First-principles data

rev-vdW-DF2 predicts that the reaction cyclo[CH(SiH)CHCHCHCH]* → (Cp)* + SiH* on Mo/Si-terminated tetragonal MoSi2(110) has a Si-C bond length in the transition state (breaking bond) of 2.43 Å, a ν‡ (magnitude of the imaginary frequency, fixed slab) of 140 1/cm, a q_ads(TS), net Bader charge of -0.93 e and a change in forward activation energy on including zero-point energy of -0.03 eV.

rev-vdW-DF2 gives the cyclo[CH(SiH2)CHCHCHCH](a) → Cp(a) + SiH2(a) step on a CoSi2(110) slab with mixed Co–Si termination a Si-C bond length in the transition state (breaking bond) of 2.42 Å, a ν‡ (magnitude of the imaginary frequency, fixed slab) of 172 1/cm, a q_ads(TS), net Bader charge of -0.41 e and a change in forward activation energy on including zero-point energy of -0.05 eV.